Calculated properties

Formula	Symmetry	Case	Theory	Remark	Result
FeMn	R3̄m	-	r2SCAN meta-GGA	not the ground state; doubtful	formation enthalpy 0.6 eV atom⁻¹
C₃H₉ISn	P2₁/m	-	HSE06+BSE	-	E_B of the lowest-lying direct exciton 1.448 eV; BSE refractive index at 589 nm 1.930
ZrPtSb	Pnma	-	PET-OMat-S (machine-learned potential)	without LO-TO splitting	top zone-centre optical mode 208 cm-1
MnCo₅Ga₄	P4/mmm	-	PBEsol+DMFT	-	maximum dynamically screened moment of a d shell in the paramagnetic state 3.284 μ_B; maximum instantaneous local moment of a d shell 3.498 μ_B
Co₂Cu₅Ni₅	C2/m	-	r2SCAN meta-GGA	-	electronic DOS in a window of about ±0.4 eV centered on the Fermi energy 0.840 states/eV per atom; spin polarization near the Fermi level -60.22 %; maximum spin magnetic moment on a single atom 2.044 μ_B
Zn₄SeTe₂S	Cm	under uniaxial strain of +1.6% in the [001] direction, other dimensions fixed	DSH	-	theoretical band gap 2.1 eV
Cs₂BaCd₂S₄	C2/m	-	HSE06 hybrid DFT	-	theoretical band gap 2.9 eV
SrCF	C2/m	-4.5% biaxial strain in the (001) plane	evGW0@r2SCAN	-	theoretical E_g (direct) 6.954 eV
Co₃Ga₂Zn₂	R3̄m	-	SOGGA	doubtful: it includes the strain energy of another functional's geometry	formation enthalpy -0.1 eV atom⁻¹
Sb₃AsSeS₂	Cm	lattice fixed to that of Tl₃AsSeS₂	DFT-LDA	-	electronic DOS in a window of about ±0.2 eV centered on the Fermi energy 0.297 states/eV per atom
H₃GaNF₃	Aem2	(010) plane strained biaxially by +1.5%	GLLB-SC	doubtful	m_h* (harmonic average over directions) 6.298 m0
Co₂NiAl₅	I4mm	uniaxial strain ε = +1.2% along [100]	r2SCAN meta-GGA	-	electronic DOS in a window of about ±0.2 eV centered on the Fermi energy 0.473 states/eV per atom; strain-induced change in total energy 0.311 meV/atom; uniaxial stress σ (positive in tension) 1.195 GPa
TiVSi	P4/nmm	-	HSE06 hybrid DFT	-	formation enthalpy -0.8 eV atom⁻¹
Co₄Si	I4/m	(001)-layered antiferromagnetic order	MVS	-	electronic DOS in a window of about ±0.4 eV centered on the Fermi energy 1.597 states/eV per atom; maximum spin magnetic moment on a single atom 0.875 μ_B
α-Zn₃P₂	-	uniaxial strain ε = +2.4% along [001]	DFT (PBEsol)	doubtful: the gap is so narrow that the bands may be inverted	conduction-band effective mass 0.17 m0
SrMoO₄	I4₁/amd	-	DD-PBE0	-	theoretical E_g (direct) 6.930 eV